First-principles data

1. Al₃Sc (Pm3̄m), freestanding 3.07-nm-thick (111)-oriented thin film, 13 atomic layers, 300 K, current along [10-1]: DFT-r2SCAN (remark: not checked against measurements) ballistic conductance per unit width for a Fermi level shift of -0.2 eV 17.5 G₀/nm, ballistic conductance per unit width for a Fermi level shift of -0.1 eV 15.6 G₀/nm, ballistic conductance per unit width for a Fermi level shift of +0.1 eV 15.2 G₀/nm, ballistic conductance per unit width for a Fermi level shift of +0.2 eV 15.4 G₀/nm